Computed values

Task: estimate the r2SCAN result for βII-lithium iron silicate.
Answer: maximum longitudinal piezoelectric stress coefficient 1.16 C/m², largest d<sub>33</sub> over all crystal orientations 12.1 pC/N, maximum shear piezoelectric coefficient 15.69 pC/N, d<sub>h</sub> 2.7 pC/N, minimum principal strain per unit electric field along the polar axis -5.8 pC/N and maximum e<sub>31</sub>,f 1.06 C/m²

Task: estimate the r2SCAN+U result for monoclinic CdNiP<sub>2</sub>O<sub>7</sub> in #5.
Answer: maximum longitudinal piezoelectric stress coefficient 0.50 C/m², largest d<sub>33</sub> over all crystal orientations 7.3 pC/N, maximum shear piezoelectric coefficient 20.0 pC/N, d<sub>h</sub> 1.6 pC/N, minimum principal strain per unit electric field along the polar axis -1.09 pC/N and maximum e<sub>31</sub>,f 1.34 C/m²

Task: estimate the r2SCAN result for monoclinic Gd<sub>5</sub>Y<sub>3</sub>O<sub>12</sub> in #5.
Answer: maximum longitudinal piezoelectric stress coefficient 0.04 C/m², largest d<sub>33</sub> over all crystal orientations 0.2 pC/N, maximum shear piezoelectric coefficient 0.2 pC/N, d<sub>h</sub> 0.2 pC/N, minimum principal strain per unit electric field along the polar axis 0.0 pC/N and maximum e<sub>31</sub>,f 0.01 C/m²